r²SCAN gives Y2CuO4 (111) (Cmce) (top layer half a plane of O, then 2 Y) a filled surface states above valence top of 0.42 eV and a tensile surface stress averaged over directions of 1.1 N/m.
r²SCAN predicts that MgAlBO4 (121) (Pnma) (top layer half a plane of O, then 3 O) has a filled surface states above valence top of 1.60 eV, an empty surface states below conduction bottom of 1.13 eV and a tensile surface stress averaged over directions of 0.0 N/m.
r²SCAN gives DyCo(CN)6 (10-10) (P6_3/mmc) (top layer 2 N, then Dy) (remark: 4f levels left out) a filled surface states above valence top of 0.48 eV, an empty surface states below conduction bottom of 0.98 eV and a tensile surface stress averaged over directions of 0.1 N/m.
r²SCAN gives wurtzite-stannite Cu2CdGeS4 (120) (Pmn2_1) (top layer Ge, then CuS) a filled surface states above valence top of 0.15 eV and a tensile surface stress averaged over directions of 0.0 N/m.
r²SCAN gives LiSrBS3 (010) (Pnma) (top layer half a plane of Li, then S) a filled surface states above valence top of 0.14 eV and a tensile surface stress averaged over directions of 0.4 N/m.
r2SCAN+U gives NiV2O6 (110) (C2/c) (top layer O (out of VO2), then VO (out of VO2) and O) a filled surface states above valence top of 0.18 eV and a tensile surface stress averaged over directions of 0.6 N/m.
r2SCAN+U gives tetragonal spinel ZnMn2O4 (101) (top layer half a plane of Mn, then Zn) a filled surface states above valence top of 0.25 eV, an empty surface states below conduction bottom of 0.18 eV and a tensile surface stress averaged over directions of -0.7 N/m.
r²SCAN gives Sr2YRuO6 (010) (P2_1/c) (top layer O, then O and Sr) a filled surface states above valence top of 0.24 eV and a tensile surface stress averaged over directions of 0.4 N/m.
r2SCAN+U gives the (10-10) facet of majindeite (Mg2Mo3O8) (top layer 2 O, then Mg2O2) a filled surface states above valence top of 1.48 eV, an empty surface states below conduction bottom of 0.25 eV and a tensile surface stress averaged over directions of -1.7 N/m.
r2SCAN+U gives Sr2MnTiO6 (111) (Fm-3m) (top layer half a plane of Mn, then SrO3) a filled surface states above valence top of 0.11 eV, an empty surface states below conduction bottom of 0.49 eV and a tensile surface stress averaged over directions of -2.6 N/m.
r2SCAN+rVV10 gives Cd4Te3S (010) (Pmn2_1) (top layer Cd2Te2, then CdS) a filled surface states above valence top of 0.13 eV and a tensile surface stress averaged over directions of 0.3 N/m.
r²SCAN predicts that the (11-20) surface of rhombohedral K2LiAlF6 (R-3m) (ending in 2 F over K2LiAlF2) has a filled surface states above valence top of 0.56 eV, an empty surface states below conduction bottom of 0.83 eV and a tensile surface stress averaged over directions of 0.0 N/m.
r²SCAN gives Sn2OF5 (100) (C2/m) (top layer F, then F and F) a filled surface states above valence top of 0.17 eV and a tensile surface stress averaged over directions of 0.4 N/m.
r²SCAN gives K2NaCo(CN)6 (001) (P2_1/c) (top layer N, then K and C) a filled surface states above valence top of 0.26 eV and a tensile surface stress averaged over directions of 0.0 N/m.
r2SCAN+rVV10 predicts that C18H10CuN4O4 (01-2) (P-1) (top layer H (out of OH2), then H, C, OH (out of OH2) and NH) has a filled surface states above valence top of 0.48 eV and a tensile surface stress averaged over directions of 0.0 N/m.
r2SCAN+U gives Cr2(SO4)3 (10-14) (R-3) (top layer O, then CrO2) a filled surface states above valence top of 0.22 eV, an empty surface states below conduction bottom of 0.97 eV and a tensile surface stress averaged over directions of -0.1 N/m.
r²SCAN gives cubic FeSe2 (100) (top layer Se, then Fe) a filled surface states above valence top of 0.10 eV and a tensile surface stress averaged over directions of 0.3 N/m.
r²SCAN gives Cu2O (111) (Fd-3m) (top layer half a plane of Cu, then O) a filled surface states above valence top of 0.39 eV, an empty surface states below conduction bottom of 0.60 eV and a tensile surface stress averaged over directions of 0.0 N/m.
r2SCAN+rVV10 gives In2TeS4 (101) (I4/m) (top layer S, then In, S and Te) a filled surface states above valence top of 0.11 eV and a tensile surface stress averaged over directions of -0.5 N/m.
r²SCAN gives alpha-Zr2O(PO4)2 (20-1) (top layer O, then O and P) a filled surface states above valence top of 0.54 eV and a tensile surface stress averaged over directions of 1.5 N/m.
r²SCAN predicts that KMgP (103) (P4/nmm) (top layer KP, then Mg) has a filled surface states above valence top of 0.15 eV, an empty surface states below conduction bottom of 0.91 eV and a tensile surface stress averaged over directions of 0.2 N/m.
r²SCAN predicts that MgZnO2 (010) (Pna2_1) (top layer MgZnO2, then MgZnO2, pattern: 2 of 2 that end so) has a filled surface states above valence top of 0.19 eV and a tensile surface stress averaged over directions of -0.4 N/m.
r2SCAN+rVV10 gives the (011) surface of C7H6CuMo2N4O7 (P-1) (ending in O (out of OH2) over 2 H (out of OH2) and N) a filled surface states above valence top of 0.17 eV, an empty surface states below conduction bottom of 0.72 eV and a tensile surface stress averaged over directions of 0.2 N/m.
r2SCAN+rVV10 gives C7H9Cl4Hg2NO (100) (P-1) (top layer H2Cl, then CCl, H, C, C, N and Hg2C3H3) a filled surface states above valence top of 0.29 eV and a tensile surface stress averaged over directions of 0.0 N/m.
r2SCAN+rVV10 gives Rb2WS4 (100) (Pnma) (top layer RbS2, then S, half a plane of W and Rb) a filled surface states above valence top of 0.44 eV and a tensile surface stress averaged over directions of 0.1 N/m.
r²SCAN gives Y(SeO3)F (001) (P2_1/m) (top layer O, then Se) a filled surface states above valence top of 0.77 eV and a tensile surface stress averaged over directions of 1.3 N/m.
r²SCAN predicts that AgInP2O7 (001) (P2_1/c) (top layer half a plane of O, then half a plane of O, P, P, O, O, half a plane of O, half a plane of O, O, Ag, 2 In, Ag, O, 2 O, 2 O, O, O, P, P, P, P, O, O, 2 O, 2 O and O) has a filled surface states above valence top of 1.11 eV and a tensile surface stress averaged over directions of 0.1 N/m.
r²SCAN gives low-temperature Ag7PS6 argyrodite (100) (top layer AgS (out of Ag2S), then Ag (out of Ag2S), Ag, Ag, 4 S, Ag, S, Ag, Ag, 2 P, Ag, Ag, S, Ag, 4 S, Ag, Ag, Ag2S and Ag2S) a filled surface states above valence top of 0.17 eV and a tensile surface stress averaged over directions of -0.2 N/m.
r2SCAN+U predicts that Sc2V3O8 (01-1) (P-1) (top layer O, then O and ScV) has a filled surface states above valence top of 0.47 eV and a tensile surface stress averaged over directions of 1.8 N/m.
r²SCAN gives Zn2InPN4 (120) (Pmn2_1) (top layer Zn, then N, In (out of InN), N (out of InN) and ZnPN2) a filled surface states above valence top of 0.12 eV and a tensile surface stress averaged over directions of -0.2 N/m.
r2SCAN+rVV10 gives NaErCl4 (110) (P2/c) (top layer Cl, then Cl) (remark: 4f levels left out) a filled surface states above valence top of 0.61 eV and a tensile surface stress averaged over directions of 0.1 N/m.
r²SCAN predicts that the (110) surface of SrGa4O7 (C2/c) (ending in GaO over O) has a filled surface states above valence top of 0.73 eV and a tensile surface stress averaged over directions of 0.2 N/m.